First-principles data

Compound  Space group  System  Method  Remark  Result
gas-phase dissociation AlH(iBu)⁺ → AlH + iBu⁺ (rearranged)  -  -  ωB97M-V//ωB97X-D3(BJ)  not checked against measurements  ΔE_diss(0 K) 2.04 eV
the reaction Al(CH3)Br* → Al(CH3)* + Br* on W(110)  -  -  harmonic transition-state theory on optB88-vdW//rev-vdW-DF2  the same calculation in rev-vdW-DF2 missed its lab check on barriers  log10(k_rev/s⁻¹) at 300 °C, per site at unit coverages 9.2
reaction ZrHF(g) → ZrF(g) + H(g)  -  -  ωB97M-V//ωB97X-D3(BJ)  not checked against measurements; a ground state's spin is unsure  BDE at 0 K 2.94 eV
F_O defect in a-In-Zn-O (In/Zn = 1/1)  -  parent site O, CN = 3: Zn (1.95 Å), In (2.05 Å), In (2.11 Å)  hybrid DFT (HSE06)  a learned potential made the glass; not checked against measurements; one site in one model; the ion has left its site, so it's more like an interstitial near a neutral vacancy  E_CBM - E(-/+) -0.92 eV
adsorbed CF3COOH on a bare monoclinic WO3 (001) surface  -  coverage 0.92 × 10¹⁴ cm⁻², molecular state  RPBE-D3//r2SCAN+rVV10  not checked against measurements  adsorption energy (negative if bound) -0.67 eV
isolated neutral I–Bi diatomic system  -  screened-to-unscreened ratio of the internuclear potential, for the lowest state found  scalar-relativistic r2SCAN  not checked against measurements  screening function at an interatomic distance of 0.4 Å 0.0589; screening function at an interatomic distance of 0.45 Å 0.0467; screening function at an interatomic distance of 0.5 Å 0.0378; screening function at an interatomic distance of 0.6 Å 0.0256; screening function at an interatomic distance of 0.7 Å 0.0175; screening function at an interatomic distance of 0.8 Å 0.0123
F_O defect in a-In-Zn-O (In/Zn = 1/5)  -  former O site (originally 3 × Zn at 1.90/1.91/1.92 Å, 1 × In at 2.30 Å), E_F at CB edge, vs. 1/2 F2 and 1/2 O2  HSE06 (relaxed in HSE06)  a learned potential made the glass; not checked against measurements; one site in one model; may include the glass's own relaxation  E_form, charge state +1 -0.65 eV
clean (-111) surface of monoclinic HfO2  -  ordered monolayer of the carboxylic acid C19H38O2 (R-COOH → RCOO* + H*, R = octadecyl, H* on a surface anion)  BEEF-vdW on rev-vdW-DF2 geometries  not checked against measurements; a small difference, which magnifies errors  ΔE_rxn per additional molecule for a coverage change from 2.29 to 4.58 nm⁻² (exothermic if negative) -1.9 eV
gaseous SiMeF2  -  name: difluoro(methyl)silicon  ωB97M-V without VV10//ωB97X-D3(BJ)  -  permanent dipole moment (PDM) 2.19 D
titanium diboride  P6/mmm  silicon diffusion by exchange with a vacancy, replacing titanium, with a titanium-site vacancy as its partner  optB86b-vdW on r2SCAN geometries  not checked against measurements; may not be converged with the cell's size  impurity–vacancy binding energy (positive if attractive) 0.69 eV
amorphous InGaZnO4  -  O atom (neighbours Ga at 1.89 Å (which has 4 O), Zn at 2.04 Å (4 O), In at 2.19 Å (5 O), In at 2.36 Å (6 O)), defect-free, quenched sample 1, 1 eV broadening, energy scale calibrated to ZnO's measured peak  r2SCAN with a full core hole  not checked against measurements; a learned potential made the glass  X-ray absorption cross-section σ at O K-edge peak 1 of 4 1.16 Mb; σ_abs at O K-edge peak 2 of 4 1.01 Mb; O K-edge XANES intensity at the top of peak 3 of 4 (as a cross section) 0.92 Mb; oxygen K-edge X-ray absorption cross section at peak 4 of 4 0.35 Mb
SiF3I* → SiF3* + I* on the Ni/Si-terminated NiSi(010) surface (lattice parameters b < a < c)  -  -  r2SCAN+rVV10//rev-vdW-DF2  the same calculation in rev-vdW-DF2 missed its lab check  intrinsic activation energy of the surface step, from the adsorbed reactant 0.28 eV; saddle-point energy with respect to the gaseous reactant -0.18 eV
rutile GeO2  P42/mnm  vacancy of Ge next to interstitial H, charge -2, spin 1/2, about Cs symmetry, nucleus: O with 2 Ge at 1.78 Å, 2.79 Å from the atom with the most spin, mean of 2 alike  r2SCAN on HSE06 geometries  the sign means little, as η is near 1  ¹⁷O quadrupolar coupling constant C_Q -6.37 MHz
deposition of solid Mo from MoCl5 vapor and 5/4 equiv of gaseous Si2H6 with 5/2 SiCl2 and 15/4 H2 as gaseous byproducts  -  -  rev-vdW-DF2  this method missed its lab check, putting depositions too far uphill  reaction energy (electronic) 0.03 eV; reaction Gibbs energy at 200 °C with all gaseous species at partial pressures of 1 bar -2.62 eV; reaction Gibbs energy at 300 °C with all gaseous species at partial pressures of 1 bar -3.11 eV; reaction Gibbs energy at 400 °C with all gaseous species at partial pressures of 1 bar -3.61 eV
gas-phase ion-pair dissociation e⁻ + SnH(NH2) → Sn(NH2)⁺ + H⁻ + e⁻  -  -  r2SCAN-D4//ωB97X-D3(BJ)  not checked against measurements  thermochemical threshold at 0 K 8.66 eV
gaseous Sn(GeH3)Cl3  -  name: trichloro(germyl)tin  ωB97M-V//ωB97X-D3(BJ)  -  Cl 3p character of the orbital vacated on vertical ionization 50 %; Ge 4p character of the orbital vacated on vertical ionization 27 %; Sn 5p character of the orbital vacated on vertical ionization 8 %; H 1s character of the orbital vacated on vertical ionization 7 %; proportion of the orbital vacated on vertical ionisation lying outside the occupied shells of the free atoms 4 %; hole-orbital RMS radius (vertical ionisation) 2.4 angstrom
gaseous RuO2Br⁺  -  triplet, cation of: bromodioxoruthenium  ωB97X-D3(BJ)  a ground state's spin is unsure  harmonic normal-mode frequency no. 1 of 6 counted from the lowest 89 cm⁻¹; harmonic normal-mode frequency no. 2 of 6 counted from the lowest 149 cm⁻¹; harmonic normal-mode frequency no. 3 of 6 counted from the lowest 282 cm⁻¹; harmonic normal-mode frequency no. 4 of 6 counted from the lowest 361 cm⁻¹; harmonic normal-mode frequency no. 5 of 6 counted from the lowest 995 cm⁻¹; harmonic normal-mode frequency no. 6 of 6 counted from the lowest 1102 cm⁻¹
unsupported ultrathin film of alpha-phase Al2O3 (corundum, R-3c) consisting of 12 cation layers parallel to (0001)  -  indices based on a 4.8 × 4.8 × 13.0 Å unit cell, bare surfaces  one-shot HSE06 on r2SCAN+rVV10 orbitals and geometries  not checked against measurements; the k-mesh can miss a band edge  depth of the bulk conduction band minimum below the mean vacuum level of the two faces -0.59 eV
gaseous SiCl3(OiPr)⁺  -  doublet, cation of: trichloro(isopropoxy)silane  ωB97X-D3(BJ)  -  Hirshfeld charge on Si 0.43 e; q_Hirshfeld per Cl atom -0.01 e; total Hirshfeld charge of the OCH(CH₃)₂ fragment 0.58 e; Hirshfeld spin population on the Si atom 0.01; lowest integrated spin density on a single Cl atom (Hirshfeld partitioning) 0.00; most positive spin population of an individual chlorine atom from Hirshfeld analysis 0.02
rutile TiO2 supercell (8 formula units) containing 2 interstitial Li plus 2 Sc substituting for Ti  -  most stable of the configurations tested, unstressed C2 structure, axes as in ideal rutile with a ≤ b  DFT (LDA)  the same calculation in PBEsol on the r2SCAN+rVV10 structure missed its lab check  ion-clamped dielectric constant in the a direction 5.79; high-frequency relative permittivity ε_∞ in the b direction 5.95; c-axis electronic dielectric constant 6.75
amorphous 2:1:2 indium-gallium-zinc oxide  -  Zn atom (bonded to 4 O; 2.47 Å from the defect) at interstitial H (charge -1; as H on metal; nearest metals Zn at 1.6 Å, In at 2.1 Å, Zn at 2.5 Å, Ga at 2.5 Å and Zn at 3.2 Å)  DFT (r2SCAN)  not checked against measurements; a learned potential made the glass; usually not the lowest form at this charge; includes a lasting rearrangement of the glass; without the cell's charged background, about 0.2 eV higher per unit of positive charge; with the core hole its sign may differ  initial-state Zn 1s core-level binding energy shift relative to the Zn average in the defect-free film -0.24 eV; initial-state Zn 1s core-level binding energy shift relative to the same atom in the defect-free structure -0.27 eV
bare Rh(111)  -  surface Rh atom (bonded to 9 Rh, and to Si of the adsorbate; level with the adsorbate-free surface's top heavy atom; one of 2 alike) beside reacted SiMe3Cl (split into C2H6Si (on Rh), CH3 (on Rh) and Cl (on Rh)), coverage 1.01 per nm²  RPBE ΔSCF on r2SCAN+rVV10 geometries  its lab check passed, but had no case like this; other products may be lower  Rh 3d5/2 core-level binding energy relative to E_F (calibrated against one experimental peak) 306.77 eV; XPS chemical shift of Rh 3d5/2 from the substrate component -0.45 eV
beta-silicon nitride  P63/m  germanium–oxygen defect pair (Ge_Si–O_N), charge 0, spin 1/2, on the N site with 3 Si at a mean 1.73 Å, about Cs symmetry, nucleus: N with 2 Si at 1.72 Å and 1 Ge at 1.84 Å, 1.84 Å from the atom with the most spin  hybrid DFT (HSE06)  this charge is never the stable one  smallest-magnitude principal value of the ¹⁴N hyperfine tensor 4.70 MHz; ¹⁴N principal hyperfine coupling constant (middle by magnitude) 4.71 MHz; largest-magnitude principal component of the nitrogen-14 hyperfine interaction 27.9 MHz; part of the ¹⁴N hyperfine constant a_iso due to core-electron spin polarization -7.49 MHz
amorphous 3:1:2 indium-gallium-zinc oxide  -  In atom (bonded to 6 O; 3.45 Å from the defect) at interstitial H (charge -1; as a hydroxyl; nearest metals Zn at 2.3 Å, Zn at 2.5 Å, In at 2.6 Å, In at 2.6 Å and In at 2.9 Å)  LAK on r2SCAN geometries  such values missed their lab check, which had only other elements; a learned potential made the glass; it may ionize in a larger cell; metals trap two of the electrons, and in HSE06 such forms are almost never as stable as charge +1  ¹¹⁵In C_Q -192 MHz
cyclo[CCH2CH2CHCCHCH2CH]* + O* → cyclo[CCCH2CH2CCHCH2CH]* + OH* on Ir(111)  -  -  rev-vdW-DF2  -  d(C–H) at the transition state for the bond being cleaved 1.33 angstrom; TS H···O distance (bond formation) 1.38 angstrom; abs(ν_imag) at the TS, rigid slab 1381 cm⁻¹; net Bader charge of the adsorbate at the transition state -1.06 e; ZPVE correction to the forward barrier height -0.12 eV
interstitial Cu in amorphous Y2O3  -  q = 0, ensemble mean over amorphous models, lowest-energy site in each  HSE06 on r2SCAN geometries  not checked against measurements; a learned potential made the glass; charge or spin leaves the guest in some cells; the glass settled further in some cells  solution energy relative to an isolated Cu atom -1.71 eV
HfCl4 + SiCl3 → HfCl3 + SiCl4 (abstraction, gas phase)  -  -  CCSD(T)//ωB97X-D3(BJ)  the same calculation in ωB97M-V missed its lab check on activation energies; the saddle lies below the separated products; strong spin-orbit coupling is left out; its basis overbinds saddles with such heavy atoms, so the barrier is probably too low  Δ‡H at 298 K (doublet PES, referenced to separated reactants) 34.3 kJ mol⁻¹
wurtzite AlN  P63mc  Mo on Al's site, charge +3, no free-carrier scattering, 1e20 defects/cm³, averaged over directions  r2SCAN + T-matrix and Boltzmann transport  this method missed its lab check on dopants that give free carriers  LTC at 300 K with the defect modelled solely by its mass difference ΔM 158 W/mK
gas-phase reaction Si(CH3)3(OCH3) + C6H5OH → Si(CH3)3(OC6H5) + CH3OH  -  second reactant: a molecular model of a phenolic hydroxyl; surface modeled: an oxidised carbon mask, or a resist  ωB97M-V//ωB97X-D3(BJ)  -  Eckart κ(T) for the highest transition state at T = 100 °C 1; Eckart κ(T) for the highest transition state at T = 200 °C 1; Eckart κ(T) for the highest transition state at T = 300 °C 1; Eckart κ(T) for the highest transition state at T = 400 °C 1
quartz (silica)  P3221  beryllium dopant on a silicon site  hybrid DFT (HSE06)  -  300 K emission peak width (FWHM) for capture of a CBM electron by the -1 charge state 0.95 eV
gas-phase dissociation MoF5(NHMe)⁻ → MoF4(NHMe)⁻ + F  -  -  ωB97M-V//ωB97X-D3(BJ)  not checked against measurements  ΔE_diss(0 K) 4.21 eV
OH⁻-mediated Si–N bond breaking in the Si(NH2)2F-NHSiH3 cluster model of silicon nitride in water  -  3 additional explicit H₂O, etchant at 1 mol L⁻¹, associative reaction path  ωB97M-V/C-PCM//B3LYP-D4  this method missed its lab check  ΔG of the product complex vs. separated reactants (25 °C) -24.4 kJ mol⁻¹